An O atom (bonded to 1 In, 1 Ga and 1 Zn at 1.81 to 2.09 Å) in a-InGaZnO4 model prepared by cooling at 3 K/ps (melt-quench model no. 1, without defects) was studied in HSE06 on r²SCAN geometries (remark: such values missed their lab check; a learned potential made the glass), where its ¹⁷O quadrupolar coupling constant C_Q equals 5.25 MHz.